Be4AsPI2 (I-42m, tetragonal); r²SCAN+rVV10; theoretical density: 4.11 g/cc; energy relative to the most stable decomposition products: 111 meV per atom; cohesion energy: 3.43 eV/atom
MgTaNbO6 (P-421m); r2SCAN; theoretical density: 6.38 g/cc; energy relative to the most stable decomposition products: 22 meV per atom; cohesion energy: 6.73 eV/atom
cadmium sulphide (P63/mmc, hexagonal); r²SCAN+rVV10; theoretical density: 5.91 g/cc; energy relative to the most stable decomposition products: 90 meV per atom; cohesion energy: 2.90 eV/atom [experimental value: CdS (greenockite (wurtzite type), P63mc): density 4.772 g/cm³; CdS (phase not stated): cohesive energy 132 kcal/mol (four-coordinate structure)]
Cu2Si2O5 (P21/c, monoclinic); r²SCAN+U+rVV10; theoretical density: 3.47 g/cc; energy relative to the most stable decomposition products: 87 meV per atom
Na-Pt compound NaPt (P4/mmm, tetragonal); r2SCAN; theoretical density: 10.62 g/cc; energy relative to the most stable decomposition products: 148 meV per atom; cohesion energy: 3.56 eV/atom; electronic density of states at the Fermi level N(E_F): 0.42 per eV per atom
Mg-Mo-Zn-Ga compound MgMo5Zn4Ga10 (I4/m, tetragonal); r2SCAN; theoretical density: 8.23 g/cc; energy relative to the most stable decomposition products: 23 meV per atom; cohesion energy: 3.35 eV/atom; electronic density of states at the Fermi level N(E_F): 0.09 per eV per atom
zinc tin sulfide Zn2SnS4 (I-4, tetragonal); r2SCAN; theoretical density: 4.00 g/cc; energy relative to the most stable decomposition products: 45 meV per atom; cohesion energy: 3.30 eV/atom
sodium magnesium tin selenide Na2MgSnSe4 (I-42m, tetragonal); PBEsol; theoretical density: 4.34 g/cc; energy relative to the most stable decomposition products: 37 meV per atom